DFT results

## NH2- and H-passivated Si(100)-2×1 (one of each per dimer, NH2 lining one side of the row and H the other), Cl atom (in ClH2Si; bonded to Si; accepting an H bond from N) of the adsorbed product of the step N-H* + SiH2Cl2 → N-SiH2Cl* + HCl, adsorbed at an areal density of 0.85/nm²
HSE06 ΔSCF on r2SCAN+rVV10 geometries results
remark: not checked against measurements; the product may have lower forms
Cl 2p3/2 XPS chemical shift referenced to the Cl atom bonded to Si in the free SiH2Cl2 molecule: -2.23 eV

## bare Cu(111) surface, Cl atom (bonded to In, and to Cu of the surface; one of 3 alike) of intact adsorbed InCl3, adsorbed at an areal density of 1.14/nm²
r2SCAN ΔSCF on r2SCAN+rVV10 geometries results
remark: not checked against measurements; at best metastable, as a reacted form is lower
ΔBE(Cl 2p3/2) vs. Cl bonded to In in InCl3(g) (adsorbate-free surface work function Φ added): -3.24 eV
Cl 2p3/2 BE shift, initial-state part (adsorbate-free surface WF added, reference: Cl bonded to In in gas-phase InCl3): -0.44 eV
electronic relaxation part of the work-function-corrected chlorine 2p3/2 XPS shift vs. Cl attached to In in InCl3 vapour (Φ of the adsorbate-free surface added): -2.80 eV

## β-Si3N4(0001) slab terminated by 6.0 NH2 and 6.0 NH per square nanometer of surface, Cl atom (in a molecule with no bond to the surface; bonded to Cl; accepting an H bond from N) of intact adsorbed Cl2, adsorbed at an areal density of 0.67/nm²
r2SCAN ΔSCF on r2SCAN+rVV10 geometries results
remark: not checked against measurements; less sure, as electrons probably drifted into a level that the hole pulls down; a charge-transfer final state, so the main line may lie higher
Cl 2p3/2 core-electron binding energy shift (ΔCEBE) relative to Cl bound to Cl in an isolated Cl2 molecule: -4.33 eV
Cl 2p3/2 final-state shift with respect to Cl bound to Cl in gas-phase Cl2: -2.59 eV

## (101) face of alpha-cristobalite (SiO2) bearing 4.9 NH2 groups per square nanometer, Cl atom (in Cl5Si2; bonded to Si; one of 5 alike) of the adsorbed product of the step N-H* + Si2Cl6 → N-Si(SiCl3)Cl2* + HCl (SiCl3 = trichlorosilyl), adsorbed at an areal density of 0.61/nm²
HSE06 ΔSCF on r2SCAN+rVV10 geometries results
remark: not checked against measurements; one of several forms of this termination; the surface is metastable, as it has a lower form; the product may have lower forms
Cl 2p3/2 XPS chemical shift referenced to the Cl atom bonded to Si in the free Si2Cl6 molecule: -1.54 eV